Computed values

According to PW91, Na₃Cl₂Br (P6̄m2) has an elastic modulus C13 of 12.32 GPa, an elastic modulus C33 of 56.22 GPa and an elastic modulus C44 of 5.06 GPa.

According to PET-OMat-S+D3(BJ) (machine-learned potential), half-Heusler BiNiLu (F4̄3m) has a heat of formation of -0.66 eV per atom.

According to optB88-vdW, RuPdSi₂ (P2₁/m) (remark: doubtful: it includes the strain energy of another functional's geometry) has a heat of formation of -0.50 eV per atom.

At the PET-OMat-S (machine-learned potential) level, Ba2TiSnO6 (P4/mmm) (+1% biaxial strain in the (001) plane, other dimensions held) shows an elastic strain energy of 2.888 meV per atom and a mean in-plane stress (negative in compression) of 3.236 GPa.

At the PBEsol level, NbMo (Cmmm) shows a cell volume per atom of 16.4 Å³/atom.

At the HSE06 level, BaMgFeH6 (F-43m) shows a computed VBM–CBM gap of 3.07 eV.

At the r2SCAN level, In2ZnF4 (I4/mmm) shows a heat of formation of -2.07 eV per atom.

At the PBEsol level, Cs₃Cl₂Br (Immm) (uniaxially strained by -1.2% along [100]) shows a cell volume per atom of 42.8 Å³/atom.

According to PBE, Zn₂RuSc (Fm3̄m) (remark: without LO-TO splitting) has a highest Γ-point phonon frequency of 249 cm^-1.

According to PBE, NbLuO₄ (P4̄m2) (8 GPa) has a cell volume per atom of 11.0 Å³/atom.

At the PBE level, CuNiIr₂ (I4/mmm) shows a cell volume per atom of 13.1 Å³/atom.

According to r²SCAN+rVV10, In2Ga3NAs4 (R3m) has a cell volume per atom of 22.4 Å³/atom.